| Crystal | Space group | Functional | Result |
|---|---|---|---|
| Hf<sub>2</sub>SnSe<sub>4</sub>Te<sub>2</sub> | #12 | HSE06+D3(BJ) | electronic DOS in a window of about ±0.4 eV centered on the Fermi energy 0.210 states/eV per atom |
| ZrTiCu | Imma | HISS | calculated VBM–CBM gap 0.0 eV |